Simulation summary

VNbO4(100) in Imm2, #44, t_film = 4.0 Å by GGA-PBE → γ_surf 0.37 J/m²
MgLiSn(110) in F-43m, #216, t_film = 4.5 Å by PET-MAD-S 1.6 (machine-learned potential) → γ_surf 0.46 J/m²
KF (potassium fluoride) in Fm-3m, #225, (001) slab, t_film = 10.8 Å by GGA-PBE → γ_surf 0.18 J/m²
SbPO4 in P21/m, (010) surface, 7.3 Å film by r²SCAN (remark: doubtful: it includes the strain energy of another functional's geometry) → γ_surf 0.13 J/m²
B20 CoSi in P213, (001) surface, 8.8 Å film by GGA-PBE (remark: doubtful: it includes the strain energy of another functional's geometry) → γ_surf 1.90 J/m²
CrFeCoZn(110) in F-43m, #216, t_film = 6.1 Å by LDA (remark: doubtful: it includes the strain energy of another functional's geometry) → γ_surf 2.39 J/m²
Ca2Sb in I4/mmm, (100) surface, 4.7 Å film by PET-OMat-S (machine-learned potential) → γ_surf 0.44 J/m²
TiB in Pnma, (001) surface, 6.8 Å film by PET-OMat-S (machine-learned potential) → γ_surf 2.93 J/m²
Rb2PdC2(11-20) in P-3m1, #164, t_film = 8.0 Å by PET-OMat-S+D3(BJ) (machine-learned potential) → γ_surf 0.43 J/m²
SrHBr (strontium hydride bromide) in P4/nmm, #129, (100) slab, t_film = 10.5 Å by PET-OMAD-S (machine-learned potential) → γ_surf 0.49 J/m²
B2 ruthenium aluminide(110), t_film = 12.6 Å by PET-OMat-S (machine-learned potential) → γ_surf 2.11 J/m²
NbNiSi(101) in P42/mmc, #131, t_film = 9.9 Å by GGA-PBE → γ_surf 1.59 J/m²
CoNiSi2(100) in Pmn21, #31, t_film = 4.7 Å by GGA-PBE → γ_surf 1.94 J/m²
Ta2Nb3CN4(110) in I4/mmm, #139, t_film = 4.4 Å by r²SCAN (remark: doubtful: it includes the strain energy of another functional's geometry) → γ_surf 1.27 J/m²
FeCoNi(100) in I4mm, #107, t_film = 3.7 Å by r²SCAN (remark: doubtful: it includes the strain energy of another functional's geometry) → γ_surf 2.49 J/m²
HfTiN2(010) in C2/m, #12, t_film = 4.6 Å by r²SCAN (remark: doubtful: it includes the strain energy of another functional's geometry) → γ_surf 3.10 J/m²
KCdSb(100) in P4/nmm, #129, t_film = 9.6 Å by MACE-MPA-0 (machine-learned potential) → γ_surf 0.37 J/m²
Ti2CoPtSi2(010) in P21/m, #11, t_film = 3.7 Å by GGA-PBE (remark: doubtful: it includes the strain energy of another functional's geometry) → γ_surf 2.22 J/m²
TaNbO5(010) in Cm, #8, t_film = 5.8 Å by PET-OMat-S (machine-learned potential) → γ_surf 0.62 J/m²
Ga3AlP2As2(010) in Cm, #8, t_film = 5.9 Å by PET-OMAD-S (machine-learned potential) → γ_surf 0.80 J/m²
β-molybdenum monoboride(001), t_film = 6.1 Å by GGA-PBEsol → γ_surf 3.80 J/m²
Zr2SiGe(010) in P21/m, #11, t_film = 3.9 Å by GGA-PBE → γ_surf 1.70 J/m²
YInTeSe in R3m, (11-20) surface, 8.4 Å film by GGA-PBEsol → γ_surf 0.55 J/m²
TiZnTe4(100) in P2/m, #10, t_film = 11.8 Å by LDA (remark: doubtful: it includes the strain energy of another functional's geometry) → γ_surf 0.19 J/m²